First-principles data

An In atom (bonded to 5 O; 3.33 Å from the defect) at interstitial H (charge -1; as a hydroxyl; nearest metals Ga at 2.5 Å, Zn at 2.5 Å, Ga at 2.9 Å, Zn at 2.9 Å and Zn at 3.2 Å) in low-density a-InGaZnO₄ model with ρ = 4.75 g·cm⁻³ was studied in LAK on r2SCAN geometries (remark: such values missed their lab check, which had only other elements; a learned potential made the glass; metals trap two of the electrons, and in HSE06 such forms are almost never as stable as charge +1; includes a lasting rearrangement of the glass), where its indium-115 quadrupolar coupling C_Q equals 361 MHz.
Within LAK on r2SCAN geometries, an In atom (bonded to 5 O; to 6 O without the defect; 2.35 Å from the defect) at an O vacancy holding one H (charge +1; as H on metal; the missing O was bonded to 3 In; nearest metals In at 2.1 Å, In at 2.2 Å, In at 2.3 Å, In at 3.5 Å and In at 3.8 Å) in amorphous InGaZnO_x (In/Ga/Zn molar ratio 10/1/1) (remark: such values missed their lab check, which had only other elements; a learned potential made the glass; the sign means little, as η is near 1) is found to have an indium-115 quadrupolar coupling C_Q of 176 MHz.
An In atom (bonded to 5 O and 1 H; to 6 O without the defect; 2.09 Å from the defect) at an O vacancy holding two H (charge 0; as two H on metals; the missing O was bonded to 4 In; nearest metals In at 1.9 Å, In at 2.4 Å, In at 2.6 Å, In at 3.5 Å and In at 3.6 Å) in amorphous In-Ga-Zn oxide (In:Ga:Zn = 2:1:1) was studied in LAK on r2SCAN geometries (remark: such values missed their lab check, which had only other elements; a learned potential made the glass; includes a lasting rearrangement of the glass), where its indium-115 quadrupolar coupling C_Q equals -291 MHz.
An In atom (bonded to 5 O at 1.99 to 2.31 Å) in amorphous In-Ga mixed oxide with a molar In-to-Ga ratio of 3:1 (defect-free, quenched sample 4) was studied in r2SCAN with semicore states (remark: such values missed their lab check, which had only other elements; a learned potential made the glass), where its indium-115 quadrupolar coupling C_Q equals -444 MHz.
An In atom (bonded to 5 O at 2.07 to 2.42 Å) in amorphous InGaZnO_x (In/Ga/Zn molar ratio 3/1/2) (defect-free, quenched sample 2) was studied in HSE06 on r2SCAN geometries (remark: such values missed their lab check, which had only other elements; a learned potential made the glass), where its indium-115 quadrupolar coupling C_Q equals -275 MHz.
Within LAK on r2SCAN geometries, an In atom (bonded to 5 O at 2.09 to 2.18 Å) (the higher in coupling of 2 such) in amorphous InGaZnO_x (In/Ga/Zn molar ratio 2/1/2) (defect-free, quenched sample 3) (remark: such values missed their lab check, which had only other elements; a learned potential made the glass) is found to have an indium-115 quadrupolar coupling C_Q of 292 MHz.
An In atom (bonded to 5 O at 2.05 to 2.16 Å) in amorphous InGaZnO_x (In/Ga/Zn molar ratio 4/1/1) (defect-free, quenched sample 3) was studied in LAK on r2SCAN geometries (remark: such values missed their lab check, which had only other elements; a learned potential made the glass), where its indium-115 quadrupolar coupling C_Q equals 180 MHz.
An In atom (bonded to 5 O; 2.84 Å from the defect) at interstitial H (charge -1; as a hydroxyl; nearest metals In at 2.6 Å, In at 2.7 Å, In at 2.7 Å, In at 2.8 Å and In at 2.9 Å) in In₂O₃ in the amorphous state was studied in HSE06 on r2SCAN geometries (remark: such values missed their lab check, which had only other elements; a learned potential made the glass; it may ionize in a larger cell; metals trap two of the electrons, and in HSE06 such forms are almost never as stable as charge +1), where its indium-115 quadrupolar coupling C_Q equals 175 MHz.
Within HSE06 on r2SCAN geometries, an In atom (bonded to 5 O; to 6 O without the defect; 2.42 Å from the defect) at an O vacancy holding one H (charge +1; as H on metal; the missing O was bonded to 2 In and 2 Zn; nearest metals Zn at 2.0 Å, Zn at 2.1 Å, In at 2.1 Å, In at 2.4 Å and Zn at 3.4 Å) in amorphous In-Zn mixed oxide with a molar In-to-Zn ratio of 1:2 (remark: such values missed their lab check, which had only other elements; a learned potential made the glass) is found to have an indium-115 quadrupolar coupling C_Q of -274 MHz.
Within DFT-r2SCAN, an In atom (bonded to 5 O and 1 H; to 6 O without the defect; 2.12 Å from the defect) at an O vacancy holding one H (charge +1; as H on metal; the missing O was bonded to 3 In and 1 Ga; nearest metals In at 1.9 Å, In at 2.2 Å, In at 2.6 Å, Ga at 2.7 Å and In at 3.8 Å) in amorphous InGaZnO_x (In/Ga/Zn molar ratio 3/2/1) (remark: such values missed their lab check, which had only other elements; a learned potential made the glass; the sign means little, as η is near 1) is found to have an indium-115 quadrupolar coupling C_Q of -156 MHz and an EFG asymmetry parameter η of 0.96.